Computed values

The (001) surface plane of GaYF₆ (space group Fm3̄m) (4.1 Å film) was studied in BLYP (remark: doubtful: it includes the strain energy of another functional's geometry), where its E_surf equals 0.8 J/m2.
Within DFT (LDA), the (100) surface plane of PdLaMgSi₂ (space group I4̄m2) (6.3 Å film) (remark: doubtful: it includes the strain energy of another functional's geometry) is found to have an E_surf of 1.6 J/m2.
Within DFT-PBEsol, the (001) surface plane of TaHfGe (space group P4/nmm) (22.2 Å film) is found to have an E_surf of 2.3 J/m2.
The (110) surface of Ti2Al3 (space group P4/m) (13.3 Å film) was studied in DFT-PBEsol, where its E_surf equals 2.4 J/m2.
Within hybrid DFT (HSE06), the (100) surface plane of Ti₆CN₃ (space group P2₁/m) (8.0 Å film) (remark: doubtful: it includes the strain energy of another functional's geometry) is found to have an E_surf of 2.6 J/m2.
Within hybrid DFT (HSE06), the (101) surface plane of Bi₂CoTi₄ (space group I4/mcm) (4.4 Å film) (remark: doubtful: it includes the strain energy of another functional's geometry) is found to have an E_surf of 1.4 J/m2.
The (101) surface plane of ZnCu₄La₅ (space group P4/mmm) (7.1 Å film) was studied in DFT (r2SCAN), where its E_surf equals 1.0 J/m2.
The (001) surface plane of CuAg₄ (space group C2/c) (6.9 Å film) was studied in hybrid DFT (HSE06) (remark: doubtful: it includes the strain energy of another functional's geometry), where its E_surf equals 0.8 J/m2.
The (112̄0) surface plane of CdPb₃S₂Se₂ (space group R3̄m) (4.2 Å film) was studied in DFT-PBEsol, where its E_surf equals 0.2 J/m2.
Within PET-OMat-S (machine-learned potential), the (101̄0) surface plane of Ga₂CuAu₄Sr (space group R3̄m) (3.8 Å film) is found to have an E_surf of 0.7 J/m2.
Within hybrid DFT (HSE06), the (10-10) surface of Pd3AgCu2 (space group P-3m1) (4.7 Å film) (remark: doubtful: it includes the strain energy of another functional's geometry) is found to have an E_surf of 1.4 J/m2.
Within r2SCAN+SOC, the (100) surface plane of Y₂Sb (space group P4/nmm) (8.8 Å film) (remark: doubtful: it includes the strain energy of another functional's geometry) is found to have an E_surf of 1.0 J/m2.
The (11-20) surface of ScIn2AlN4 (space group R3m) (7.9 Å film) was studied in r2SCAN+D3(BJ)-ATM, where its E_surf equals 2.4 J/m2.
Within SG4, the (110) surface of FrPbSb (space group C2/m) (8.6 Å film) (remark: doubtful: it includes the strain energy of another functional's geometry) is found to have an E_surf of 0.3 J/m2.
The (11-20) surface of PtAgCu2 (space group R-3m) (6.8 Å film) was studied in BEEF-vdW (remark: doubtful: it includes the strain energy of another functional's geometry), where its E_surf equals 1.3 J/m2.
The (101̄0) surface plane of Al₂In₃Ti₃ (space group P6̄2m) (6.4 Å film) was studied in MS0 (remark: doubtful: it includes the strain energy of another functional's geometry), where its E_surf equals 1.4 J/m2.
The (010) surface plane of Ru₂Cr (space group Pnma) (8.0 Å film) was studied in vdW-DF2 (remark: doubtful: it includes the strain energy of another functional's geometry), where its E_surf equals 2.1 J/m2.
Within hybrid DFT (HSE06), the (010) surface plane of Ta₃Zr₂Ge₄ (space group P2₁/c) (10.4 Å film) (remark: doubtful: it includes the strain energy of another functional's geometry) is found to have an E_surf of 2.3 J/m2.
The (101) surface plane of PdPt₂Fe₃ (space group P4/mmm) (10.4 Å film) was studied in PET-OMat-S (machine-learned potential), where its E_surf equals 2.2 J/m2.
The (100) surface of MgHf2Ni2 (space group P4/mbm) (14.4 Å film) was studied in MACE-MPA-0 (machine-learned potential), where its E_surf equals 1.6 J/m2.
The (010) surface plane of Sc₇Y₃ (space group C2/m) (4.7 Å film) was studied in r2SCAN+rVV10, where its E_surf equals 1.2 J/m2.
Within EAM (force field), the (100) surface plane of AlAu₈Pd₂ (space group C2/m) (13.8 Å film) is found to have an E_surf of 1.4 J/m2.
The (101̄0) surface plane of Nb₂ZrCN₂ (space group P3̄m1) (8.2 Å film) was studied in PET-OMat-S (machine-learned potential), where its E_surf equals 2.1 J/m2.
Within HISS+SOC, the (112̄0) surface plane of K₆O₂Se (space group P3̄1m) (3.4 Å film) (remark: doubtful: it includes the strain energy of another functional's geometry) is found to have an E_surf of 0.2 J/m2.
The (100) surface plane of GaPd₂Sr₂ (space group C2/c) (9.8 Å film) was studied in WC (remark: doubtful: it includes the strain energy of another functional's geometry), where its E_surf equals 0.9 J/m2.
Within PET-OMAD-S (machine-learned potential), the (110) surface plane of ZnCuAs (space group F4̄3m) (6.1 Å film) is found to have an E_surf of 0.9 J/m2.
The (112̄0) surface plane of Bi₂SrLi₄ (space group R3̄m) (11.9 Å film) was studied in DFT-PBEsol, where its E_surf equals 0.7 J/m2.
The (001) surface plane of AgSr₈ (space group I4/mmm) (4.4 Å film) was studied in hybrid DFT (HSE06) (remark: doubtful: it includes the strain energy of another functional's geometry), where its E_surf equals 0.3 J/m2.
The (001) surface plane of BaAsF (space group Cmcm) (4.3 Å film) was studied in DFT (r2SCAN), where its E_surf equals 0.5 J/m2.
Within SevenNet-0 (machine-learned potential), the (100) surface plane of Pb₂U (space group Cmmm) (4.5 Å film) is found to have an E_surf of 0.3 J/m2.
The (010) surface of InBiTe (space group Pnma) (4.4 Å film) was studied in DFT (LDA) (remark: doubtful: it includes the strain energy of another functional's geometry), where its E_surf equals 0.5 J/m2.
Within PET-OMat-S (machine-learned potential), the (101) surface plane of SnPt₄Sc₅ (space group P4/mmm) (12.8 Å film) is found to have an E_surf of 1.4 J/m2.